Calculated properties

Li$_2$CaO$_4$ in C2/m by HSE06 → calculated band gap 4.19 eV
TiGeCl$_6$ in R3 by HSE06 → calculated band gap 2.51 eV
CaTa2O6 in P-3 by HSE06 → calculated band gap 5.86 eV; vs measured: CaTa2O6 (phase not stated): band gap = 4.0 eV
beta-gallium(III) selenide in Cc by HSE06 → calculated band gap 2.10 eV; vs measured: band gap = 1.98 eV (β, 300 K, electrical)
Mo$_2$WSnO$_8$ in C2/m by HSE06 → calculated band gap 2.13 eV
CdAgRbTe$_2$ in Pnma by HSE06+D3 → calculated band gap 1.30 eV
Al$_3$GaP$_2$S$_3$ in P2$_1$ by r2SCANh → calculated band gap 3.64 eV
Ra$_6$YAcB$_6$O$_{18}$ in R-3 by PBE0 → calculated band gap 6.32 eV
pseudobrookite TiSc$_2$O$_5$ by DD-r2SCANH → calculated band gap 5.76 eV
ThInKCl$_6$ in P-62c by r2SCAN+rVV10 → calculated band gap 2.63 eV
Y$_2$Si$_7$O$_2$ in R-3m by HSE06 → calculated band gap 1.06 eV
CaP$_3$NOF$_{18}$ in P1 by HSE06 → calculated band gap 4.38 eV